We ran DFT (r2SCAN) on V on W's site in amorphous WSi2 (mean over sites) (remark: a learned potential made the glass) and found that its V Bader charge is 0.88 e, its V_Bader(V) is 10.0 Å3, its magnetic moment of V is 0 μB and its distance from V to its nearest neighbor is 2.40 Å.
When SiMe2(NMe2)2 adsorbed on fluorinated bixbyite Y2O3(111), with 3.1 bridging F per nm² (undissociated, 0.52 molecules/nm²) is calculated with r²SCAN+rVV10, the adsorbate net charge from Bader analysis is 0.00 e and the adsorbate-induced shift of the vacuum level is -0.52 eV.